First-principles data

orthorhombic TbMnB₄ in Pbam by DFT-PBE → lattice constant a 5.917 Å, lattice constant b 11.45 Å, lattice constant c 3.418 Å
trigonal Ag₂PdSn in P3m1 by DFT (LDA) → density of states within about 0.2 eV of the Fermi level 0.312 states/eV per atom
orthorhombic thallium cadmium triiodide (TlCdI₃) in Cmcm by PET-MAD-S 1.6 (machine-learned potential) → energy of formation -0.88 eV/atom
rhombohedral SnSiO₄ in R3̄m by SevenNet-l3i5+D3(BJ) (machine-learned potential) → volume 22.1 Å³/atom